DFT results

We ran DFT-r2SCAN on hcp Hf (11-26)[1-100] symmetric tilt grain boundary (remark: not checked against measurements) and found that its work of separation of the perfect crystal along the grain boundary planes is 4.36 J m-2.